vdW-DF run on ordered Si0.5Ge0.5 in Pmm2, +0.8% biaxial strain in the (001) plane finished: energy relative to the unstrained cell = 1.180 meV/atom, mean in-plane stress, positive in tension = 1.033 GPa
r2SCAN+D4 run on ordered GaTe0.25Se0.25S0.5 in P3m1 finished: calculated band gap = 0.9 eV
GGA-PBEsol run on ordered Hg0.5Zn0.5Te in R3m, +2.4% biaxial strain in the (0001) plane, other dimensions held finished: lowest optical phonon at the zone centre (negative if imaginary) = 27.44 cm⁻¹
rigid-ion Morse (force field) run on Al2O3 in R3m, +2.4% uniaxial strain along [0001], other dimensions held finished: lowest optical phonon at the zone centre (negative if imaginary) = 137.2 cm⁻¹